First-principles data

formula, space group, case, theory, remark, CBM depth below vacuum [eV]
BiSeBr, P3m1, "sheet, 1 layer", LDA, doubtful, 4.80
YBO2Se(100) surface, Cmc21, 11.2 Å thick film, r²SCAN, -, 2.21